## an NbOI2-type monolayer of NbOClI (Cl above, I below), uniform polarization reversal at fixed lattice
r2SCAN+rVV10 results
remark: not checked against measurements
switching barrier: 12.85 meV per 8-atom cell